Simulation summary

cubic boron nitride, nearest-neighbor C_B–Hᵢ pair, charge +1, spin 1/2, about C3v symmetry, nucleus: B with 4 N at 1.54 to 1.62 Å, 2.58 Å from the atom with the most spin, mean of 6 alike | hybrid DFT (HSE06) (remark: in a test radical the isotropic part was over 25% off the all-electron value) | boron-11 hyperfine tensor eigenvalue closest to zero 2.19 MHz | intermediate-magnitude principal value of A(¹¹B) 2.48 MHz | largest-magnitude principal value of the ¹¹B hyperfine tensor 5.83 MHz | core spin-polarisation contribution to the ¹¹B Fermi contact term -0.47 MHz